* lanthanum–yttrium co-doped tetragonal Hf0.5Zr0.5O2 (P42/nmc), on 3.12% and 3.12% of cation sites respectively, with 1.56% of O sites vacant as compensation, stress-free, one quasi-random Hf15Zr15LaYO63 cell: GGA-PBEsol (remark: the same calculation in r2SCAN+rVV10 missed its lab check; the tetragonal cell is distorted, and is tetragonal only on average) E − E_Pca2_1 17.3 meV per formula unit
* antipolar orthorhombic ZrO2 (space group Pbca) in which scandium substitutes for 6.25% of the cations and fluorine for 3.12% of the anions, stress-free, one quasi-random Zr30Sc2O62F2 cell: r2SCAN+rVV10 (remark: not checked against measurements) E − E_Pca2_1 -12.6 meV per formula unit
* HfO2 with the monoclinic P21/c structure and 3.12% cationic substitution by C, stress-free, one quasi-random Hf31CO64 cell: HSE06 on r2SCAN+rVV10 geometries (remark: not checked against measurements) E − E_Pca2_1 -73.5 meV per formula unit
* HfO2 in the tetragonal P42/nmc structure with Cd replacing 6.25% of the cations, charge-balanced by vacancies on 3.12% of the O sites, stress-free, one quasi-random Hf30Cd2O62 cell: r2SCAN+rVV10 (remark: this method missed its lab check; the tetragonal cell is distorted, and is tetragonal only on average) E − E_Pca2_1 5.1 meV per formula unit
* HfO2 in the monoclinic P21/c phase with cation-site fractions of 6.25% Y and 6.25% Sc and a compensating O-site vacancy fraction of 3.12%, stress-free, one quasi-random Hf28Y2Sc2O62 cell: r2SCAN+rVV10 (remark: not checked against measurements) E − E_Pca2_1 -34.5 meV per formula unit
* monoclinic (P21/c) HfO2 with Sc on 12.5% of the cation sites and compensating vacancies on 3.12% of the O sites, stress-free, one quasi-random Hf28Sc4O62 cell: DFT-LDA (remark: not checked against measurements) E − E_Pca2_1 -45.4 meV per formula unit
* gadolinium and niobium co-doped tetragonal-phase ZrO2 (P42/nmc), at 12.5% and 12.5% of cation sites, respectively, stress-free, one quasi-random Zr24Gd4Nb4O64 cell: r²SCAN (remark: the same calculation in r2SCAN+rVV10 missed its lab check) E − E_Pca2_1 -29.4 meV per formula unit
* tetragonal HfO2 (P42/nmc) doped with nitrogen on 9.38% of the anion sites, charge-balanced by oxygen vacancies on 4.69% of the O sites, stress-free, Hf32O55N6 cell: r²SCAN (remark: the same calculation in r2SCAN+rVV10 missed its lab check; the tetragonal cell has distorted in this method) E − E_Pca2_1 -11.9 meV per formula unit